BLYP predicts that LaKSeTe (R3m) has an elastic constant C13 of 13.50 GPa, an elastic constant C33 of 37.10 GPa, an elastic constant C44 of 13.14 GPa, a Poisson's ratio (Hill average) of 0.247, a longitudinal speed of sound in a polycrystal of 3.276 km/s and a transverse speed of sound in a polycrystal of 1.899 km/s.